Calculated properties

Task: estimate the PBE result for Zn2SSe (space group P3m1) (+1% uniaxial strain along [11-20]).
Answer: wavenumber of the lowest-lying optical phonon at the Brillouin zone centre (negative if imaginary) 60.38 1/cm

Task: estimate the PET-OMat-S (machine-learned potential) result for La2FeAl3 (space group R-3m).
Answer: wavenumber of the lowest-lying optical phonon at the Brillouin zone centre (negative if imaginary) 90.96 1/cm